Simulation summary

According to SevenNet-0 (machine-learned potential), SnTaNbO6 in Cm has an E_f of -2.40 eV per atom.
At the DFT (r2SCAN) level, Na2Rb4PAs in P-6m2 shows an E_f of -0.41 eV per atom.
At the hybrid DFT (HSE06) level, Mo3RuC2N2 in P-3m1 (remark: doubtful: it includes the strain energy of another functional's geometry) shows an E_f of -0.16 eV per atom.
According to DFT (PBEsol), Sr2BaS3 in Immm has an E_f of -2.18 eV per atom.
According to DFT (PBEsol), Cu2CoPbO4 in P4/mmm has an E_f of -0.69 eV per atom.
At the optB88-vdW level, Zr2ScGe6 in P6/mmm (remark: doubtful: it includes the strain energy of another functional's geometry) shows an E_f of -0.12 eV per atom.
At the SevenNet-l3i5 (machine-learned potential) level, Mg2LaSi2 in I4/mmm shows an E_f of -0.47 eV per atom.
At the DFT (LDA) level, AuPd2V in P4/mmm (remark: doubtful: it includes the strain energy of another functional's geometry) shows an E_f of -0.21 eV per atom.